Computed values

## monoclinic GaN<sub>6</sub>Sc<sub>3</sub>Y<sub>2</sub> (No. 12), neutral Sc vacancy defect (Vac<sub>Sc</sub>) (site 1 of 2), cell size N<sub>atoms</sub> = 36
DD-RSH-CAM results
remark: doubtful
total magnetization of the cell: 1 μ_B

## orthorhombic AlNO<sub>2</sub>Zn<sub>2</sub> (No. 36), substitutional Cu impurity at the Zn site (Cu<sub>Zn</sub>), sublattice concentration 1/12
r2SCAN+D3(BJ)-ATM results
total magnetization of the cell: 1 μ_B
largest single-site spin moment (m<sub>max</sub>): 0.583 μ_B

## cubic B<sub>3</sub>N<sub>6</sub>NaSr<sub>4</sub> (No. 229), neutral B interstitial (B<sub>i</sub>), cell size N<sub>atoms</sub> = 28
SCAN+rVV10 results
total magnetization of the cell: 1 μ_B
largest single-site spin moment (m<sub>max</sub>): 0.107 μ_B

## chalcopyrite silver thiogallate (No. 122), substitutional Y impurity at the Ag site (Y<sub>Ag</sub>), sublattice concentration 1/16
GGA-PBEsol results
remark: doubtful: the moment doesn't fit the electron count, so bands are partly filled on this k-mesh
total magnetization of the cell: 1.587 μ_B
largest single-site spin moment (m<sub>max</sub>): 0.209 μ_B